DFT results

Compound; Space group; Case; Method; Remark; Result
CNC(CH3)NC* dissociation into CH3CNC* and CN* on Rh(111); -; -; harmonic transition-state theory on RPBE//rev-vdW-DF2; -; "log10 of the forward rate constant in s⁻¹ (200 °C) -10.4; log10 of the forward rate constant in s⁻¹ (300 °C) -6.4; log10 of the forward rate constant in s⁻¹ (400 °C) -3.5; log10 of the backward rate constant in s⁻¹ (300 °C, per site at unit coverages) 5.4"
CHNH2(ads) → NH2(ads) + CH(ads) on Al-terminated theta-CuAl2(001); -; -; RPBE//rev-vdW-DF2; not checked against measurements; reaction energy (each species adsorbed separately) -0.86 eV
Ga dangling bond (backed by three N) with Si in place of the Ga near the interface of SiO2 on the polar faces of Al0.25Ga0.75N; -; 0.6 Å into the Al0.25Ga0.75N from interface 1, the metal face, (0001), of Al0.25Ga0.75N against SiO2; HISS; "one site in one model; shallow levels aren't counted; the defect moves or rebonds away from this site; its depth differs with its charge"; "stable charge with the Fermi level at the VBM of Al0.25Ga0.75N 2 e; stable charge with the Fermi level at the CBM of Al0.25Ga0.75N -1 e"
gaseous InH2(OH2); -; name: aquadihydridoindium; ωB97M-V//ωB97X-D3(BJ); -; "In 5p share of the orbital emptied by vertical ionization 52 %; In 5s share of the orbital emptied by vertical ionization 22 %; H 1s share of the orbital emptied by vertical ionization 18 %; share of the orbital emptied by vertical ionization that lies outside the free atoms' occupied shells 7 %; root-mean-square radius of the orbital emptied by vertical ionization 1.9 Å"
Li2AgGe; R-3m; r2SCAN structure; PBEsol + Boltzmann transport with a constant relaxation time; "the same calculation in r2SCAN missed its lab check on Hall coefficients for a constant mean free path; so anisotropic that a polycrystal's value can lie far from the mean"; "ordinary weak-field Hall coefficient at 295 K (negative if electron-like) (field along a) 0.254 ×10⁻¹⁰ m³/C; ordinary weak-field Hall coefficient at 295 K (negative if electron-like) (field along c) 3.77 ×10⁻¹⁰ m³/C; ordinary weak-field Hall coefficient at 295 K (negative if electron-like) (averaged over directions) 1.43 ×10⁻¹⁰ m³/C"
brookite TiO2 with 1 Te for Ti in 16 formula units; -; stress-free; DFT (PBEsol); "the same calculation in r2SCAN+rVV10 missed its lab check; these methods wrongly put other TiO2 phases below rutile; the brookite cell's phonons weren't tested"; energy relative to the rutile phase -34.5 meV per formula unit
gaseous VO2(OH); -; name: hydroxodioxovanadium; ωB97M-V without VV10//ωB97X-D3(BJ); not checked against measurements; mean static electronic polarizability 6.12 Å³
adlayer of iPr-dad on Co(0001); -; 1.33 nm² cell, iPr-dad: 1,4-diisopropyl-1,4-diazabutadiene; RPBE//rev-vdW-DF2; "not checked against measurements; a forced packing, past saturation"; mean adsorption energy per adsorbate (negative if bound) (3.0 per nm²) 2.71 eV
reduced-density amorphous InGaZnO4 (ρ = 5.53 g cm⁻³); -; "In atom (bonded to 5 O and 1 H; to 6 O without the defect; 1.99 Å from the defect) at an O vacancy holding one H (charge -1; as H on metal; the missing O was bonded to 3 In and 1 Ga; nearest metals Ga at 2.0 Å, In at 2.2 Å, In at 2.3 Å, In at 2.7 Å and In at 3.0 Å)"; LAK on r2SCAN geometries; "such values missed their lab check, which had only other elements; a learned potential made the glass; metals trap two of the electrons, and in HSE06 such forms are almost never as stable as charge +1"; quadrupole coupling C_Q of ¹¹⁵In 105 MHz
amorphous In-Zn oxide (In:Zn = 1:5); -; "O atom (bonded to 4 Zn; to 5 Zn without the defect; 3.43 Å from the defect) at interstitial H (charge +1; as a hydroxyl; nearest metals Zn at 2.4 Å, Zn at 2.4 Å, Zn at 2.6 Å, Zn at 2.7 Å and Zn at 2.7 Å)"; DFT (r2SCAN); "not checked against measurements; a learned potential made the glass; without the cell's charged background, about 0.2 eV higher per unit of positive charge; with the core hole its sign may differ"; "initial-state O 1s binding-energy shift (relative to its element's mean in the defect-free film) -0.52 eV; initial-state O 1s binding-energy shift (relative to the same atom without the defect) 0.25 eV"
Si(100)-(2×1), with one H on each dimer atom, then modified (added HF: 0.8 per nm²); -; recoil ejection of F from the surface, kick along the outward normal to the F atom, which has 1 F-Si bond to the surface and is outermost, 1.18 nm² cell at 0 K; r2SCAN molecular dynamics; not checked against measurements; "outward kinetic energy left to the F once it has escaped (estimated after a recoil of 7.33 eV) 0.21 eV; outward kinetic energy left to the F once it has escaped (estimated after a recoil of 8.65 eV) 1.83 eV"
single gas-phase pair of neutral He and Ar atoms; -; lowest electronic state found, positive if the Ar end is positive; scalar-relativistic r2SCAN; -; "dipole moment (0.05 Å apart) 0.85 D; dipole moment (0.07 Å apart) 1.45 D; dipole moment (0.1 Å apart) 1.69 D; dipole moment (0.125 Å apart) 1.48 D; dipole moment (0.15 Å apart) 1.80 D; dipole moment (0.2 Å apart) 1.59 D"
Rh2B; Pnma; -; optB88-vdW//rev-vdW-DF2; not checked against measurements; energy of formation -0.18 eV per atom
hydroxylated α-cristobalite SiO2(101) with 4.9 single silanols per nm²; -; "reaction O-AlMe(OiPr)* + H2O + H2O → O-Al(OH)(OiPr)* + CH4 + H2O (co-reactant's ligand exchange; following O-H* + AlMe2(OiPr) → O-AlMe(OiPr)* + CH4; the grafted Al is bonded to one O and one OH of the surface), 1.63 nm² cell"; r2SCAN+rVV10; -; length of the new Al-O bond in the product 1.73 Å
amorphous HfO2 surface with an OH density of 6.7 nm⁻²; -; "reaction O-H* + Hf(MeCp)2Me(OMe) → O-Hf(MeCp)2Me* + MeOH (Hf(MeCp)2Me(OMe) = methoxo(methyl)bis(methylcyclopentadienyl)hafnium) at a full inhibitor layer of (dimethylamino)trimethylsilane (bound by SiMe3(NMe2) + H* → SiC3H9* + C2H7N; 2.5 per nm²), 1.19 nm² cell, gas at 10 Pa"; transition-state theory on HSE06-D3(BJ)//r2SCAN+rVV10; "not checked against measurements; a surface atom is drawn up, over an unknown barrier; an unconfirmed saddle; one patch of a glass that a learned potential made; with estimated vibrations"; "Arrhenius activation energy of the reaction from the adsorbed state (250 °C) 2.37 eV; log10 of the rate constant of the reaction from the adsorbed state in s⁻¹ (250 °C) -12.0; log10 of the reverse rate constant in s⁻¹ (250 °C) 9.9; log10 of the reaction probability per collision (250 °C) -22.8"
amorphous In-Ga-Zn-O (In:Ga:Zn = 4:2:3); -; "In atom (neighbours O at 2.05, 2.05, 2.06 and 2.16 Å; nearest metal Zn at 3.24 Å; 3.5 Å from the defect) at an O vacancy (charge +2; the missing O was bonded to 2 In, 1 Ga and 1 Zn; nearest metals Zn at 2.0 Å, In at 2.2 Å, Ga at 2.3 Å, In at 2.6 Å and Zn at 3.1 Å)"; LAK on r2SCAN geometries; "such values missed their lab check, which had only other elements; a learned potential made the glass; the sign means little, as η is near 1"; "quadrupole coupling C_Q of ¹¹⁵In -196 MHz; field-gradient asymmetry η 0.93"
Si (Fd-3m) doped with 1.56 at.% substitutional Ga (7.7×10²⁰ cm⁻³); -; periodic array of neutral dopants, at the undoped r2SCAN lattice, no spin-orbit coupling; LAK on r2SCAN geometries; the same calculation in HSE06 missed its lab check; "optical effective mass of the holes 0.385 m_e; unscreened plasma energy 1.67 eV"
bare Mo(110); -; "HfCl4 adsorbed on a full inhibitor layer of trimethoxy(propyl)silane (bound by Si(nPr)(OMe)3 → SiC5H13O2* + CH2O* + ½ H2; 2.0 per nm²), 1.54 nm² cell"; rev-vdW-DF2//r2SCAN+rVV10; "not checked against measurements; it binds more strongly between the inhibitors"; molecular adsorption energy (negative if bound) -0.43 eV
pristine AlN(10-10); -; "etch step *NH + HBr(g) → Br (on 1 Al) + *NH-H (HBr splitting its H-Br bond; once the site has reacted with 1 HBr), 0.93 nm² cell"; r2SCAN+rVV10; -; "zero-point correction to the activation barrier (from the adsorbed state) -0.07 eV; zero-point correction to the transition-state energy (relative to the separated reactants) -0.02 eV; zero-point correction to the adsorption energy before reaction 0.04 eV; zero-point correction to the reaction energy (from the separated reactants to the product) 0.16 eV"
unsupported (010) nanosheet comprising 6 cationic layers of orthorhombic Pca21-Hf0.5Zr0.5O2; -; polar axis c, Hf and Zr in alternate planes, bare; PBEsol on r2SCAN+rVV10 geometries; not checked against measurements; "surface energy (mean of both faces) 1.80 J/m²; energy relative to the bulk monoclinic (P21/c) phase 553.9 meV per cation; energy of the crystal that it was cut from relative to the bulk monoclinic (P21/c) phase 55.2 meV per cation; magnitude of the difference between its faces' vacuum levels 0.00 eV"
gaseous dicarbonyl(cyclopentadienyl)cobalt (CoCp(CO)2); -; "C atom (bonded to H, 2 C and Co; one of 5 alike), isolated molecule"; RPBE ΔSCF on r2SCAN+rVV10 geometries; -; "core-level C 1s binding energy (from the vacuum level, calibrated to one measured line) 290.79 eV; core-level C 1s binding-energy shift (relative to C bonded to 4 H in gaseous CH4) -0.05 eV"
amorphous In-Ga-Zn-O (In:Ga:Zn = 1:3:6); -; "O atom (bonded to 1 Ga and 3 Zn; 3.48 Å from the defect) at interstitial H (charge +1; as a hydroxyl; nearest metals Ga at 2.4 Å, Zn at 2.4 Å, Ga at 2.6 Å, In at 2.9 Å and Ga at 3.1 Å)"; HSE06 on r2SCAN geometries; "such values missed their lab check; a learned potential made the glass"; quadrupole coupling C_Q of ¹⁷O -2.03 MHz
wz-ZnO with a cation-site Mg concentration of 66.7%; -; (0001) film at +2% biaxial strain, one quasi-random Mg32Zn16O48 cell; DFT (LDA); not checked against measurements; "lattice constant a 3.293 Å; lattice constant c 4.894 Å"
O vacancy with added F near the interface of amorphous Al2O3 on β-Ga2O3(-201); -; 1.1 Å into the β-Ga2O3 from interface 1; hybrid DFT (HSE06); one site in one model; "net spin moment (charge state +1) 0.00 μB; length of the F atom's shortest bond, to Ga (charge state +1) 1.949 Å; intrinsic atomic orbital (IAO) charge of the F atom (charge state +1) -0.42 e"
α-Al2O3; R-3c; interstitial ruthenium atom, in its lowest form at each charge; DD-r2SCAN; "the supercell may bias an open shell's anisotropy; not checked against measurements"; "lowest principal value of the elastic dipole (positive if it expands the crystal) (charge +3, Fermi level at the valence band top) 15.6 eV; middle principal value of the elastic dipole (positive if it expands the crystal) (charge +3, Fermi level at the valence band top) 15.6 eV; highest principal value of the elastic dipole (positive if it expands the crystal) (charge +3, Fermi level at the valence band top) 62.1 eV"
clean TiN(100) surface; -; "reaction Ru(EtCp)2 → C14H17Ru* + H* (by C-H scission, on the surface's metal atoms; Ru(EtCp)2 = bis(ethylcyclopentadienyl)ruthenium) at a full inhibitor layer of 1,3-dimethylimidazol-2-ylidene (bound by IMe → C5H7N2* + ½ H2; 3.4 per nm²), 1.78 nm² cell, gas at 10 Pa"; transition-state theory on r2SCAN+rVV10; "not checked against measurements; other bonds change too; with estimated vibrations"; log10 of the reverse rate constant in s⁻¹ (250 °C) 4.2
Co at the fcc Cu Σ13(431)[-111] STGB; -; substituting for Cu, 1.02 solute atoms per nm²; r2SCAN + Landauer transport; "this method missed its lab check on pure metals' clean boundaries; the functionals differ widely on the added resistance; what a magnetic solute adds depends strongly on the functional; may not be converged"; "specific resistance of one spin channel alone (spin up) 0.291 fΩ m²; specific resistance of one spin channel alone (spin down) 0.357 fΩ m²"
fluorite-type PtAl2; -; -; PBEsol + Boltzmann transport; the same calculation in r2SCAN missed its lab check; "electron mean free path at 295 K, as ρλ over the phonon-limited resistivity 12.4 nm; current-weighted electron mean free path at 295 K 13.8 nm"
amorphous In-Zn-O with In:Zn = 2:1; -; O atom (bonded to 2 In and 2 Zn at 1.95 to 2.32 Å), defect-free, quenched sample 1; LAK on r2SCAN geometries; "such values missed their lab check; a learned potential made the glass; the sign means little, as η is near 1"; quadrupole coupling C_Q of ¹⁷O 1.67 MHz
CaMo6S8; R-3; r2SCAN structure; LAK; -; "ballistic conductance per area (across the (0001) plane) 0.237 ×10¹⁵ S/m²; ballistic conductance per area (across the (10-10) plane) 0.188 ×10¹⁵ S/m²; ballistic conductance per area (across the (11-20) plane) 0.186 ×10¹⁵ S/m²; ballistic conductance per area (across the (10-11) plane) 0.208 ×10¹⁵ S/m²"
loss of one H atom from adsorbed CH3CH2CH2CH2 to the Ru(0001) surface, leaving CH3CH2CH2CH* and H*; -; -; r2SCAN+rVV10//rev-vdW-DF2; the same calculation in rev-vdW-DF2 missed its lab check; activation barrier from the adsorbed reactant 0.21 eV
clean W(110); -; "surface W atom (bonded to 10 W, and to 2 C of the adsorbate; 0.1 Å above the adsorbate-free surface's top heavy atom) beside intact adsorbed hexafluoroacetylacetone (enol), coverage 0.88 per nm²"; r2SCAN+rVV10; -; "shortest bond length W-W 2.73 Å; longest bond length W-W 3.22 Å; shortest bond length W-C (to the adsorbate) 2.28 Å; longest bond length W-C (to the adsorbate) 2.57 Å"